Simulation summary

| formula | symmetry | case | method | remark | calculated bandgap energy [eV] |
|---|---|---|---|---|---|
| ScNb2Mg | P4/mmm | - | HSE06 | - | 0.00 |
| Sc3Se2S2 | C2/m | - | AM05 | - | 0.00 |
| Au2Ge2BiSb | Pm | +1% uniaxial strain parallel to [001] | HSE06 | doubtful: it relaxed to a cell whose proportions differ from the given one's by over 8% | 0.00 |
| Ba2LaRuO6 | R-3 | under biaxial strain of +0.75% in the (0001) plane | HLE17 | not the ground state | 1.29 |
| MgTiRhIn | F-43m | - | HSE06 | - | 0.84 |
| Na2ScCl5 | P4/mmm | - | N12-SX | - | 4.69 |
| NaSr2AcTe2Se2 | P2/m | uniaxial ε_[010] = +3%, ε_⊥ = 0 | DD-r2SCANH | - | 2.74 |
| Pb4CdSe2Te3 | R3m | - | HSE06 | - | 1.02 |
| Ba2Sr2AsSbCl2 | P2/m | - | TASK | - | 2.07 |
| TiAgNiAl | F-43m | at the lattice parameters of TiRhNiAl | HSE12s | - | 0.00 |
| Mo3SnS7Te | P3m1 | +1% uniaxial strain along [1-100], other dimensions held | HSE06+D3(BJ) | - | 0.00 |
| MgZrTa | Cmme | - | HSE12 | - | 0.00 |
| Ca5Se4Te | Immm | - | evGW@r2SCAN | - | 3.71 |
| Cu3AgGe2S4Te2 | P1 | - | HSE06 | - | 1.12 |
| Rb2TiCl4Br2 | I4/mmm | - | HSE06 | - | 3.11 |
| Pd3Au | Cmmm | - | HSE06 | - | 0.00 |
| PbSnSe2 | P4/mmm | -0.8% biaxial strain in the (001) plane | r2SCAN+SOC | - | 0.00 |
| MgRuGa | I4mm | - | r2SCAN | - | 0.00 |
| RbAlTe2 | I4/mcm | - | evGW@r2SCAN | - | 3.44 |
| Ba2AgAuSb2 | Pc | - | HSE06 | - | 0.34 |
| La2GeMoO8 | I-4 | - | HSE06 | - | 3.92 |
| Ga4AlP4Sb | Imm2 | under biaxial strain of -1% in the (001) plane | LDA | - | 0.56 |
| CdMgSSe | Pmm2 | - | GW (G₀W₀@r2SCAN) | - | 3.04 |
| SrZrO2Te | P4mm | - | PBE0-1/3 | - | 3.01 |